First-principles data

r²SCAN predicts that Zn2P2O7 in P-1 has a distance to the next valence band of 0.33 eV.
r2SCAN+rVV10 predicts that C13H10BrF3N2O2 in P-1, no. 2 has a distance to the next valence band of 0.28 eV.
r2SCAN+rVV10 gives Sr2OSe in P4/nmm, no. 129 a distance to the next valence band of 0.05 eV.
r2SCAN+rVV10 predicts that Ga4SbAs3 in P-43m, no. 215 has a distance to the next valence band of 0.00 eV.